amorphous SiO<sub>2</sub> with a methylated surface, used as a model of SiOCH, having 2.8 Si-CH<sub>3</sub> and 1.4 OH per square nanometer, reaction O-H* + RuCp2 → O-Ru(C5H5)* + CpH (RuCp2 = bis(cyclopentadienyl)ruthenium) at a full inhibitor layer of butylphosphonic acid (bound by BuPO3H2 + OH* → PC4H10O3* + H2O; 0.7 per nm²), cell footprint 1.45 nm², gas pressure set to 10 Pa
functional: transition-state theory on r²SCAN+rVV10
remark: not checked against measurements; one patch of a glass that a learned potential made; the slab may have a lower form; with estimated vibrations
log10 A (s⁻¹), reaction from the adsorbed state, 250 °C: 12.0
log10 of the forward rate constant from the adsorbed state (s⁻¹) at 250 °C: -11.4